Computed values

With r²SCAN, we obtain for Rh2ZnIn [P4/mmm, #123] an ε″ (interband, 0.5 eV) of 22, an ε″ (interband, 0.75 eV) of 18, an ε″ (interband, 1 eV) of 18, an ε″ (interband, 1.25 eV) of 19, an ε″ (interband, 1.5 eV) of 19 and an ε″ (interband, 2 eV) of 19. Calculations on Li3Mg2PdO6 [C2/m] with r²SCAN yield a Pd 4d contribution to N(EF) in states per eV per Pd atom of 0.99 and an O 2p contribution to N(EF) in states per eV per O atom of 0.48. With r²SCAN, we obtain for Ba3Al3N5 [P-1, #2] a mean atoms-in-molecules (AIM) basin volume for Ba of 24.0 Å³, a mean atoms-in-molecules (AIM) basin volume for Al of 4.2 Å³ and a mean atoms-in-molecules (AIM) basin volume for N of 18.8 Å³. With r²SCAN+rVV10, we obtain for Ta2PtS5 [Cmcm, #63] a mean atomic volume of 20.6 Å³ per atom. Calculations on Lu(IO3)F2 [C2] with r²SCAN yield a lutetium 5d occupation number per atom of 1.0, a barycentre of the filled part of the Lu 5d band referenced to the valence band edge Ev of -3.54 eV, a lutetium 4f occupation number per atom of 14, a barycentre of the filled part of the Lu 4f band referenced to the valence band edge Ev of -1.70 eV, an iodine 5p occupation number per atom of 2.2 and a barycentre of the filled part of the I 5p band referenced to the valence band edge Ev of -5.07 eV. With r²SCAN, we obtain for LaRhAu [Pmma, #51] a Drude plasma frequency of 3.67 eV, a square root of the mean-square Fermi velocity of 4.63 ×10⁵ m/s, a ρ0 × λ of 17.8 ×10⁻¹⁶ Ω m², a smallest principal plasma frequency of 3.19 eV, an ωp,max of 4.31 eV and a ρλ product along the best axis of 12.9 ×10⁻¹⁶ Ω m². With r²SCAN, we obtain for Ti2Nb2In [C2/m, #12] a saturation magnetic polarisation Js of 0.27 T and a Fermi-level spin polarization of 32 %. With r²SCAN+rVV10, we obtain for β-tetrabromosilane a mean atoms-in-molecules (AIM) basin volume for Si of 6.1 Å³ and a mean atoms-in-molecules (AIM) basin volume for Br of 39.4 Å³.